{"compound": "AlMe3 adsorbed on bare GaP(110)", "system": "associative (non-dissociative) adsorption at 0.80 nm⁻²", "method": "r2SCAN+rVV10", "min. d(Al–P), adsorbate Al to surface P [Å]": 2.44, "min. d(C–Ga), adsorbate C to surface Ga [Å]": 2.06, "largest adsorption-induced change in Al-C bond length [Å]": 0.335}